HfTiTe4 (P2/c) | r2SCAN+rVV10 (remark: doubtful: it includes the strain energy of another functional's geometry) | formation energy -0.89 eV per atom
Cl6KLiMn (P312, no. 149) | r2SCAN | formation energy -1.61 eV per atom
KLiCdSe2 (C2/m) | PBEsol | formation energy -0.99 eV per atom
GeW (P4/nmm, no. 129) | MACE-MPA-0 (machine-learned potential) | formation energy 0.08 eV per atom